When Mg8O7F2 [P-1] is calculated with r2SCAN+rVV10, the formation energy is -3.08 eV per atom. When Ag3FeCl6 [R3] is calculated with r2SCAN+U+rVV10, the formation energy is -0.78 eV per atom. We ran PBE on Mg3GaBN4 [P2/m] and found that its formation energy is -0.77 eV per atom. When CrNiB [Cmcm] is calculated with r2SCAN, the formation energy is -0.23 eV per atom.